Simulation summary

Ir2Ni8Zn(100) surface in C2/m, film 12.2 angstroms in thickness by PBEsol -> density of states within about 0.2 eV of the Fermi level 1.561 states/eV per atom, spin polarisation near the Fermi level -19.57 %, largest spin moment on one atom 0.772 μB